Calculations on an extra B atom in amorphous WN (in one cell, at the highest saddle of the easiest endless path, with nearby atoms N 1.48, N 1.50, W 2.14, W 2.31, W 2.60 Å away, without zero-point energy) with RPBE on rescaled r2SCAN geometries (remark: not checked against measurements; for H in metallic glasses such barriers are mostly above the measured ones; a learned potential made the glass) yield an activation energy of permeation per atom, relative to α-rhombohedral B of 2.25 eV. With r2SCAN on HSE06 geometries, we obtain for Mg on Si's site next to Sc on Si's site in 4H-SiC (P63mc) (4H polytype, charge 0, spin 3/2, on the hexagonal site of Si and the quasi-cubic site of Si, about Cs symmetry) (remark: such values missed their lab check; the ground state is unsure; not corrected for spin contamination; values under 150 MHz may be the supercell's) an electron spin dipole-dipole part of the fine-structure parameter D of -314 MHz and an absolute value of the rhombic ZFS parameter E (spin-spin part) of 86 MHz. With r2SCAN, we obtain for a Rh_{Ir} center in iridium oxide (P4_2/mnm) (chemical-potential range limited by precipitation of the pure elements or by vacancies forming spontaneously, without other compounds as competing phases) (remark: not checked against measurements) a dissolution energy of Rh from bulk Rh (Ir-rich) of -0.22 eV and a dissolution energy of Rh from bulk Rh (O-rich) of -3.08 eV. With PBEsol on HSE06 geometries, we obtain for the S_{As}-H_{i} associate in zinc blende gallium arsenide (charge +1, spin 1/2, about C3v symmetry, nucleus: S with 1 H at 1.60 Å and 3 Ga at 2.45 Å, part of the defect and with the most spin) (remark: this charge is never the stable one; the isotropic part lacks core polarization) a ³³S Fermi contact hyperfine coupling of 70.9 MHz and a ³³S axial hyperfine coupling constant b (where A∥ = a + 2b) of 27.6 MHz. With DD-RSH-CAM + a hydrogenic model with r2SCAN's band mass, we obtain for interstitial Li in zinc-blende AlP (F-43m) (remark: a lower state may be missing; this method missed its lab check) an ε(+1/0) − Ev of 2.44 eV and a donor ionization energy (+1/0) of 0.05 eV. Calculations on the Mg_{Hf}-Ti_{Hf} associate in monoclinic hafnium oxide (P2_1/c) (M_tot = 0 μ_B at q = 0, M_tot = 1 μ_B at q = -1, metastable state at q = -1) with HISS (remark: one charge is never the lowest (negative U); this method missed its lab check) yield an acceptor ionization energy (0/−1) of 3.90 eV and an Ec − ε(0/−1) of 2.67 eV. With r2SCAN, we obtain for decohesion at a (10-10) layer of palladium atoms substituting for tantalum in tantalum nitride (P-6m2) (WC prototype, Pd coverage 2.95 nm⁻², i.e. 1 Pd per 4 primitive in-plane cells, charge-neutral supercell, cut through an interplanar gap of 1.70 Å, one face N-terminated and the other Ta-terminated) (remark: r2SCAN probably overstates the clean faces' magnetism) a cohesive stress at a rigid separation of 0.25 Å of 34.8 GPa, a cohesive stress at a rigid separation of 0.45 Å of 42.6 GPa, a cohesive stress at a rigid separation of 0.5 Å of 42.9 GPa, a cohesive stress at a rigid separation of 0.65 Å of 41.1 GPa, a cohesive stress at a rigid separation of 0.9 Å of 33.3 GPa and a cohesive stress at a rigid separation of 1.4 Å of 10.2 GPa. With r2SCAN, we obtain for a Zn atom (bonded to 4 O; to 5 O without the defect; 2.41 Å from the defect) at an O vacancy holding two H (charge +2; as one H on metal and a hydroxyl; the missing O was bonded to 3 In and 1 Zn; nearest metals In at 2.1 Å, In at 2.1 Å, In at 2.6 Å, Zn at 2.9 Å and In at 3.2 Å) in a-In-Zn-O (cation ratio In:Zn = 2:1) (remark: such values missed their lab check; a learned potential made the glass) a ⁶⁷Zn NMR quadrupolar coupling parameter C_Q of 30.6 MHz and a η (EFG) of 0.55.